First-principles data

* B0.35H0.3N0.3Si0.05 glass (ρ = 1.649 g/cm³): r²SCAN with HSE06's shift (remark: a learned potential made the glass; this method failed a lab check: refractive index) refractive index at 633 nm 1.839